Calculated properties

Compound; Case; Theory; Remark; ¹⁷O C_Q [MHz]; Electric field gradient asymmetry parameter
amorphous InGaZnO₄ with a low mass density of 5.24 g cm⁻³; "O atom (neighbours Ga at 1.80 Å (which has 4 O), Zn at 1.93 Å (4 O), Zn at 1.93 Å (4 O); 2.57 Å from the defect) at an O vacancy holding one H (charge +1; as H on metal; the missing O was bonded to 1 Ga and 2 Zn; nearest metals Ga at 1.6 Å, Zn at 2.0 Å, Zn at 2.1 Å, Zn at 3.4 Å and Ga at 3.6 Å)"; r2SCAN meta-GGA; "such values missed their lab check; a learned potential made the glass"; 5.57; 0.46